| formula | space group | system | functional | result | experiment |
|---|---|---|---|---|---|
| TiSn$_{4}$O$_{10}$ | P4$_{2}$/mnm | temperature: 300 | Boltzmann equation in PBEsol | mean lattice thermal conductivity at 300 K by the Boltzmann equation in PBEsol 16.72 W/(m K); lattice thermal conductivity in its worst direction at 300 K by the Boltzmann equation in PBEsol 15.85 W/(m K); ratio of the best direction's lattice thermal conductivity to the worst's at 300 K by the Boltzmann equation in PBEsol 1.17; mean width of the phonons, as a share of their frequency, at 300 K by the Boltzmann equation in PBEsol 1.37 %; share of the lattice thermal conductivity that is tunnelling between modes at 300 K by the Boltzmann equation in PBEsol 3.72 % | - |
| CaIn | Pm$\bar{3}$m | spin-orbit: if heavy | linear response in r2SCAN | electron-phonon coupling λ 0.56 | - |
| SrAg3F6 | P21/c | - | r2SCAN meta-GGA | bulk modulus 59 GPa | - |
| K$_{2}$CuTaSe$_{4}$ | Fddd | - | r2SCAN meta-GGA | density 4.48 g/cm³; energy above competing phases -9 meV/atom; cohesive energy 4.07 eV/atom | - |
| MgPdTe | F$\bar{4}$3m | - | r2SCAN+rVV10 | volume 21.2 Å³ per atom | - |
| C16 Zr2Ni | I4/mcm | - | r2SCAN meta-GGA | magnetic moment 0.00 μB per atom | - |
| Sn(PO4)F | Pnma | - | r2SCAN meta-GGA | calculated band gap 3.78 eV | - |
| beta-Al2TiO5 | Cmcm | - | Boltzmann equation in r2SCAN | share of the lattice thermal conductivity that is tunnelling between modes at 300 K by the Boltzmann equation in r2SCAN 6.71 %; ratio of the best direction's lattice thermal conductivity to the worst's at 300 K by the Boltzmann equation in r2SCAN 1.13; lattice thermal conductivity in its worst direction at 300 K by the Boltzmann equation in r2SCAN 11.72 W/(m K); mean width of the phonons, as a share of their frequency, at 300 K by the Boltzmann equation in r2SCAN 2.40 %; mean lattice thermal conductivity at 300 K by the Boltzmann equation in r2SCAN 12.46 W/(m K); mean lattice thermal conductivity in r2SCAN at 300 K in grains of 20 nm 4.68 W/(m K) | thermal conductivity 2 W/(m K) (orthorhombic, ceramic, 293 K) |
| calcite-type scandium borate | R$\bar{3}$c | - | r2SCAN0 | magnetic moment 0.00 μB per atom | - |
| Sc$_{2}$TiN$_{3}$ | I4/mmm | - | r2SCAN meta-GGA | volume 10.7 Å³ per atom | - |
| wurtz-stannite Cu$_{2}$CdSiSe$_{4}$ | - | - | r2SCAN meta-GGA | shear modulus 26 GPa; Young's modulus 68 GPa | - |
| potassium cuprate(III) | Cmcm | - | r2SCAN+U | shear modulus 19 GPa; Young's modulus 49 GPa | - |
| CaMn$_{2}$Bi$_{2}$ | P$\bar{3}$m1 | - | r2SCAN meta-GGA | density 6.69 g/cm³; energy above competing phases -12 meV/atom; cohesive energy 3.04 eV/atom | - |
| Ca2Er3Te6 | C2/m | - | r2SCAN+rVV10 | formation energy -1.73 eV per atom | - |
| Ag$_{2}$ZnGeSeS$_{3}$ | Cm | - | Boltzmann equation in r2SCAN | share of the lattice thermal conductivity that is tunnelling between modes at 300 K by the Boltzmann equation in r2SCAN 17.44 %; ratio of the best direction's lattice thermal conductivity to the worst's at 300 K by the Boltzmann equation in r2SCAN 1.51; lattice thermal conductivity in its worst direction at 300 K by the Boltzmann equation in r2SCAN 0.72 W/(m K); mean width of the phonons, as a share of their frequency, in r2SCAN at 300 K 6.6 %; mean lattice thermal conductivity at 300 K by the Boltzmann equation in r2SCAN 0.95 W/(m K) | - |
| Ag$_{3}$Hg$_{2}$In$_{3}$Te$_{8}$ | P$\bar{4}$ | - | Boltzmann equation in r2SCAN+rVV10 | ratio of the best direction's lattice thermal conductivity to the worst's at 300 K by the Boltzmann equation in r2SCAN 1.34; lattice thermal conductivity in its worst direction at 300 K by the Boltzmann equation in r2SCAN 0.56 W/(m K); mean width of the phonons, as a share of their frequency, at 300 K by the Boltzmann equation in r2SCAN 5.44 %; mean lattice thermal conductivity at 300 K by the Boltzmann equation in r2SCAN 0.68 W/(m K); mean lattice thermal conductivity in r2SCAN with dispersion forces at 300 K in grains of 20 nm 0.369 W/(m K) | - |